Calculated properties

* tetragonal MgCaSr2F8 in I4/mmm: r2SCAN conduction-band effective mass 0.59 m_0
* VMoN2 in P-3m1, neutral N interstitial, 36-atom cell, from the pure elements: r2SCAN defect formation energy 3.00 eV
* (110)-oriented zinc blende AlP surface in F-43m, 3.9 Å thin film: LDA ionization potential 6.20 eV
* (11-20)-oriented rhombohedral PtNi surface in R-3m, 8.0 Å thin film: LDA mean density of states in a window of roughly ±0.2 eV centred on EF 1.855 states/eV per atom, near-EF spin polarization -45.26 %, maximum spin magnetic moment on a single atom 0.799 μB
* Ni3Fe in I4/mmm, (100) surface, 5.2 Å film: EAM (force field) surface energy γ 1.82 J m⁻²
* monoclinic IrBr3 in C2/m, nanosheet, 2L: r²SCAN+D3(BJ) electron affinity χ 4.00 eV
* (110)-oriented tetragonal ordered Ta0.5Nb0.5Se4 surface in P422, 8.3 Å thin film: LDA (remark: doubtful: it includes the strain energy of another functional's geometry) surface energy γ 0.33 J m⁻²
* (110)-oriented tetragonal PdCoFe2 surface in P4/mmm, 7.6 Å thin film: revPBE net spin moment 2.00 Bohr magnetons per atom
* (11-20)-oriented trigonal AgW2 surface in P-3m1, 6.9 Å thin film: LDA (remark: doubtful: it includes the strain energy of another functional's geometry) surface energy γ 2.84 J m⁻²
* orthorhombic ZrSi2 in Cmcm, neutral V_Si (next to 4 Si and 4 Zr), supercell of 54 atoms: PBEsol mean density of states in a window of roughly ±0.4 eV centred on EF 0.231 states/eV per atom
* tetragonal ordered Hf0.25Zr0.75O2 in P-42m: r2SCAN calculated width of the largest electronic gap close to EF 4.720 eV, calculated HOMO-LUMO energy gap ΔEHL 4.720 eV
* (010)-oriented monoclinic ZnSiS3 surface in Cc, 22.2 Å thin film: PBE (remark: doubtful: it includes the strain energy of another functional's geometry) surface energy γ 0.40 J m⁻²